At the HISS+SOC level, the (110) facet of tetragonal Ta$_2$Ru intermetallic in P4/mmm (film 9.0 angstroms in thickness) shows an electronic density of states near the Fermi level (within about 0.2 eV) of 0.602 states/eV per atom.
According to AM05, a neutral H interstitial in ScF3 in R-3c (32-atom cell) has a net spin magnetic moment per cell of 1 Bohr magnetons and a maximum atom-resolved spin moment of 0.370 Bohr magnetons.
At the r2SCAN level, Br incorporated on the Se sublattice (next to 2 Mo and 1 Sn) in a sheet of tin molybdenum selenide (SnMoSe$_4$) (1 of 24 replaced) (remark: doubtful) shows a workfunction of 5.54 eV.
At the OFR2 level, monoclinic Al$_2$La$_2$SiGeO$_{10}$ in C2 (remark: doubtful: the cell and its end members may not have kept one structure) shows a mixing energy relative to LaAlGeO$_5$ and LaAlSiO$_5$ in the C2/c structure of 2.881 meV per atom.